Computed values

Ba(OH)I (Pnma, orthorhombic), conduction electrons | HSE06 + SOC | (PF/τ)_max (300 K, abs(S) ≥ 100 μV/K): 5.4 ×10¹⁰ W/(m K² s)
InB4O7 (Pmn21), at 300 K | r2SCAN | lattice thermal conductivity: 6.5 W/(m·K) | isotopically pure κ_ph: 6.6 W/(m·K) | κ_L at 100 nm grain size: 5.2 W/(m·K) | lattice thermal diffusivity α_L: 2.5 mm²/s | heat capacity at constant volume (C_v): 2.55 MJ/(m³ K) | heat-capacity-weighted anharmonic phonon linewidth as a percentage of frequency: 1.3
In6TeO12 (R-3), at 600 K | r2SCAN | median mean free path of heat-carrying phonons: 24 nm | median group velocity v_g of the heat carriers: 3.0 km s⁻¹ | median relaxation time of heat-carrying phonons: 5.4 ps
CdI2-type HfS₂, conduction electrons | r2SCAN + SOC (remark: The undoped crystal's own electrons and holes change the coefficient by 10 μV/K or more up to 10¹⁸ per cm³ at 900 K, and the second set's often at heavier doping and lower temperature too. Those values hang on the gap, and on giving electrons and holes the same relaxation time. r2SCAN usually makes a gap too narrow. HSE06 gives these bands a gap of 1.84 eV) | thermopower at 600 K for a doping level of 1e+18 cm⁻³: -707 μV K⁻¹ | thermopower at 600 K for a doping level of 1e+19 cm⁻³: -509 μV K⁻¹ | thermopower at 600 K for a doping level of 1e+20 cm⁻³: -315 μV K⁻¹ | thermopower at 600 K for a doping level of 1e+21 cm⁻³: -140 μV K⁻¹
CaPO₃F·2H₂O (P1̄, triclinic) | r2SCAN+rVV10 | square root of the per-axis mean-square displacement (MSD) of Ca at 298 K: 0.100 Å | square root of the per-axis mean-square displacement (MSD) of H at 298 K: 0.181 Å | square root of the per-axis mean-square displacement (MSD) of P at 298 K: 0.096 Å | square root of the per-axis mean-square displacement (MSD) of O at 298 K: 0.127 Å | square root of the per-axis mean-square displacement (MSD) of F at 298 K: 0.146 Å
wurtzite CdO (P63mc), at 300 K | r2SCAN | median mean free path of heat-carrying phonons: 26 nm | median group velocity v_g of the heat carriers: 1.9 km s⁻¹ | median relaxation time of heat-carrying phonons: 13 ps
Ag2Sc2SnS6 (C2/m) | r2SCAN | electronic contribution to the dielectric constant: 7.83 | RI: 2.80 | birefringence magnitude: 0.188 | below-gap reflectance: 0.224 | electronic polarizability volume: 39.1 Å³ per formula unit | maximum polar-mode LO frequency ω_LO: 364 1/cm
ordered Mg₀.₄Hg₀.₂Zn₀.₄Se (I4̄m2, tetragonal) | r2SCAN+rVV10 | pressure coefficient of the highest-frequency mode: 6.5 cm-1/GPa | Grüneisen parameter of the highest-frequency mode: 1.10 | lowest mode Grüneisen parameter γ_i, excluding modes below 50 cm-1: -1.8 | bulk modulus B: 58 GPa
δ-Pd₂Al₃, at a temperature of 600 K | r2SCAN (remark: metallic, and in good metals electrons carry most of the heat; the lattice part leaves out scattering by electrons, so may be too high) | lattice thermal conductivity along the a axis: 4.2 W/(m·K) | κ_lat (b axis): 4.2 W/(m·K) | lattice thermal conductivity along [001]: 4.5 W/(m·K)
SrCa(CO3)2 (Pmc21) | r2SCAN | Fröhlich α (electrons): 4.37 | electron polaron binding energy E_p: 250 meV | hole Fröhlich parameter α_h: 9.58 | ⟨ħω_LO⟩: 53 meV
cerium zirconium fluoride (CeZrF₇) (P2₁, monoclinic) | r2SCAN+U and HSE06 | electronic contribution to the dielectric constant: 2.16 | lattice contribution to the permittivity ε_latt: 6.31 | RI: 1.47 | birefringence magnitude: 0.008 | below-gap reflectance: 0.036 | electronic polarizability volume: 10.3 Å³ per formula unit
zinc antimonide (ZnSb₂) (P2₁/c, monoclinic) | HSE06 + SOC | Seebeck coefficient along the most conductive principal axis at 600 K without doping: 107 μV K⁻¹ | Seebeck coefficient along the most conductive principal axis at 900 K without doping: 58 μV K⁻¹ | thermoelectric power of the undoped crystal along its second-best conducting axis at 600 K: 103 μV K⁻¹ | thermoelectric power of the undoped crystal along its second-best conducting axis at 900 K: 131 μV K⁻¹ | Seebeck coefficient α without doping (third most conductive axis, T = 600 K): -594 μV K⁻¹ | Seebeck coefficient α without doping (third most conductive axis, T = 900 K): -328 μV K⁻¹
manganese boride (MnB₄) (Immm, orthorhombic), inner-shell 2p electrons of Mn atoms, reference: ferromagnetic MnP, in space group 62 | r2SCAN | core-level binding energy referenced to the Fermi level: 639.25 eV | chemical shift of the core level: 0.55 eV | initial-state contribution to the core-level shift: 0.26 eV | final-state part of the XPS binding energy shift: 0.28 eV
lanthanum aluminum oxide (La₄Al₂O₉) (P2₁/c, monoclinic), at a temperature of 600 K | r2SCAN | lattice thermal conductivity: 1.4 W/(m·K) | isotopically pure κ_ph: 1.4 W/(m·K) | κ_L at 100 nm grain size: 1.3 W/(m·K) | lattice thermal diffusivity α_L: 0.59 mm²/s | heat capacity at constant volume (C_v): 2.43 MJ/(m³ K) | heat-capacity-weighted anharmonic phonon linewidth as a percentage of frequency: 7.0
CuHg2InS4 (Pmn21) | r2SCAN | nearest-neighbour Cu–S distance: 2.29 Å | nearest-neighbour In–S distance: 2.49 Å | nearest-neighbour Hg–S distance: 2.57 Å
strontium calcium selenide (SrCa₅Se₆) (C2/m, monoclinic) | r2SCAN+rVV10 | F_vib(50 K): 27 meV/atom | F_vib(100 K): 23 meV/atom | F_vib(200 K): 3 meV/atom | F_vib(298 K): -29 meV/atom | F_vib(600 K): -169 meV/atom | F_vib(1000 K): -415 meV/atom